Compound	Space group	Case	Method	Remark	Result
diamond cubic Si	Fd-3m	interstitial W, charge +1, spin 1/2, about C3v symmetry, nucleus: Si with 4 Si at 2.34 to 2.35 Å, 4.84 Å from the atom with the most spin	DD-PBE0 on HSE06 geometries	sensitive to the k-mesh	local spin population from Voronoi analysis 0.049 electrons
alpha-quartz silica	-	interstitial Cu atom (Cu_i), charge +2, spin 1/2, about C1 symmetry, nucleus: Cu with 4 O at 1.89 to 2.26 Å, part of the defect and with the most spin	PBEsol on HSE06 geometries	-	local spin population from Voronoi analysis 0.596 electrons
4H-SiC	P63mc	N on C's site next to interstitial H, 4H polytype, charge +1, spin 1/2, on the quasi-cubic site of C, about Cs symmetry, nucleus: Si with 4 C at 1.88 to 1.90 Å, 3.94 Å from the atom with the most spin, mean of 2 alike	HSE06	this charge is never the stable one	local spin population from Voronoi analysis 0.021 electrons; Ns↑ − Ns↓ in the atom's PAW sphere 0.004 electrons; spin-up minus spin-down p occupation in the atom's PAW sphere 0.011 electrons; atomic d spin population ρd (PAW sphere) 0.002 electrons
β-silicon nitride	-	native N interstitial (N_i), charge 0, spin 1/2, about Cs symmetry, nucleus: Si with 4 N at 1.70 to 1.71 Å, 2.81 Å from the atom with the most spin	r2SCAN on HSE06 geometries	-	local spin population from Voronoi analysis 0.006 electrons
monoclinic HfO2	P21/c	Ru on Hf's site, charge +1, spin 3/2, about C1 symmetry, nucleus: Ru with 6 O at 1.87 to 2.06 Å, part of the defect and with the most spin	DD-PBE0 on HSE06 geometries	-	local spin population from Voronoi analysis 2.141 electrons
zinc-blende SiGe	-	vacant Ge site (Va_Ge), an ordered alloy, charge -2, spin 1, about D2d symmetry, nucleus: Si with 4 Ge at 2.40 to 2.41 Å, 4.19 Å from the atom with the most spin, mean of 8 alike	PBEsol on HSE06 geometries	a lower, rearranged state exists; the state is in doubt	local spin population from Voronoi analysis 0.018 electrons